Computed values

We ran r²SCAN on W₇Zn (C2/m) and found that its atomic volume is 15.7 Å³/atom.

We ran r²SCAN on LiPt₅Cu₃ (P3̄m1) and found that its shear modulus of elasticity is 79 GPa and its elastic modulus is 211 GPa.

When Sc₅GeTa₁₈S₃₆ (P321) is calculated with r2SCAN+rVV10 (remark: with most of the surface rearranged), the elongation of the Wulff shape is 1, the flatness of the Wulff polyhedron is 1.65, the surface area fraction of the dominant form on the equilibrium crystal shape is 32 %, the weighted surface energy of the Wulff shape is 1.28 J/m², the formation energy at a particle size of 5 nm is -1.289 eV atom⁻¹ and the sphericity of the Wulff shape is 0.90.

When the (201) surface of MgTe (P42/mnm) is calculated with r²SCAN, the surface energy per unit area is 0.35 J/m².

When ordered Mg₀.₈Zn₀.₂O (Cmc2₁) is calculated with HSE06, the magnetic moment is 0.00 μB/atom.

When N vacancy in chalcopyrite BeSiN2 (I-42d) is calculated with the study of a defect in DD-RSH-CAM (with r2SCAN's lattice and size correction), the anion-vacancy donor transition level below EC calculated with DD-RSH-CAM is 0.60 eV, the acceptor charge transition level (CTL) of the defect above EV in DD-RSH-CAM is 5.65 eV and the min(ET − EV, EC − ET) for the deepest defect level in DD-RSH-CAM is 1.49 eV.

When the (01-12) surface of Li2HgSn2F12 (R-3) is calculated with r2SCAN+rVV10, the surface energy per unit area is 0.45 J/m².

We ran r²SCAN on Sr₁₄Ni₇O₂₇ (P321) and found that its bulk modulus is 112 GPa.

When the (112̄2) Ni₅AlGe₃ surface (P6₃/mcm) (no spin) is calculated with r²SCAN, the surface energy per unit area is 0.99 J/m².

We ran r²SCAN on BaGdO3 (R-3c) and found that its magnetic moment is 1.20 μB/atom.

We ran r2SCAN+rVV10 on La₃NTe (Cmcm) and found that its atomic volume is 26.5 Å³/atom.

We ran r2SCAN+rVV10 on Cu2ZnS3 (P63/mmc) and found that its atomic volume is 17.4 Å³/atom.

We ran r²SCAN on Ca₂Au₃Sb (Pmm2) and found that its magnetic moment is 0.00 μB/atom.

We ran HSE06 on Sc₃InO₆ (Ibca) and found that its theoretical band gap Eg is 5.01 eV.

When interstitial C in Hf4ZrNi15 (P4/mmm) is calculated with r²SCAN, the C binding energy (one added atom) is -1.11 eV, the ΔV_rel(C_i) is 5.4 Å^3 and the net cell magnetic moment change ΔM for one added C atom is 0.00 Bohr magnetons.

When GeAs₄Te₇ (P3̄m1) is calculated with HSE06, the theoretical minimum direct band gap is 0.61 eV and the theoretical band-gap energy (incl. SOC) is 0.27 eV.

We ran r2SCAN+rVV10 on LiMgMnIn₁₂Al₂As₁₆ (Fmm2) (remark: the magnetic order is undecided) and found that its magnetic moment is 0.12 μB/atom.

We ran r2SCAN+rVV10 on AuAlTe2 (I-42d) and found that its magnetic moment is 0.00 μB/atom.

We ran the RPA on parting layers (on PBEsol's orbitals, with r2SCAN+rVV10's spacing and relaxation) on VTeO₄F (P2₁) and found that its RPA exfoliation energy is 25.2 meV/Å².

When Ni₆Ag₃Cd₂In₁₃ (P3̄m1) is calculated with r²SCAN, the ρ is 8.44 g/cm^3, the energy relative to the most stable decomposition products is 32 meV/atom, the atomization energy per atom is 3.04 eV atom⁻¹ and the electronic DOS g(EF) is 0.38 per eV per atom.

When the (110) trirutile-type magnesium bismuthate surface (on: anion) is calculated with r²SCAN, the E_ads(CH₃) on an anion is -1.55 eV.

When YHf₃Sb₂ (P4/nmm) is calculated with r²SCAN, the atomic volume is 23.6 Å³/atom.

We ran r2SCAN+rVV10 on bulk Janus 2H-molybdenum sulfoselenide and found that its ρ is 5.95 g/cm^3, its energy relative to the most stable decomposition products is 6 meV/atom and its atomization energy per atom is 4.79 eV atom⁻¹.

We ran r²SCAN on TiMoTc₂ (Fm3̄m) and found that its shear modulus of elasticity is 128 GPa and its elastic modulus is 331 GPa.

We ran HSE06 on orthorhombic yttrium molybdate (Pbcn) and found that its theoretical minimum direct band gap is 5.54 eV.

We ran r2SCAN+U on Cs2LiFe(AsO4)2 (Pc) and found that its highest magnetic moment on any atom is 3.77 Bohr magnetons, its net magnetization is 0.00 T and its magnetic energy difference ΔE = E_other − EFM (lowest-energy other order) is -10 meV per magnetic atom.

When TlSrHfSbO6 (F-43m) is calculated with r²SCAN, the magnetic moment is 0.00 μB/atom.

When ordered Cd₀.₅Zn₀.₅O (Pna2₁) is calculated with an optimally tuned hybrid with spin-orbit coupling, the theoretical band gap Eg is 1.88 eV.

We ran r²SCAN on Ni₂RuRe₃O₁₁F (Pmma) and found that its shear modulus of elasticity is 87 GPa and its elastic modulus is 228 GPa.

We ran r²SCAN on K₄Mo₂O₆S₂·3H₂O (C2/c) and found that its atomic volume is 16.4 Å³/atom.

When Pd₂IrTe₃ (Pnma) is calculated with r²SCAN, the ρ is 10.21 g/cm^3, the energy relative to the most stable decomposition products is 126 meV/atom, the atomization energy per atom is 3.93 eV atom⁻¹ and the electronic DOS g(EF) is 0.67 per eV per atom.

When Ga₂₃ReB₈N₃₂ (P1) is calculated with HSE06, the theoretical band-gap energy (incl. SOC) is 1.72 eV, the ρ is 5.78 g/cm^3 and the energy relative to the most stable decomposition products is 261 meV/atom.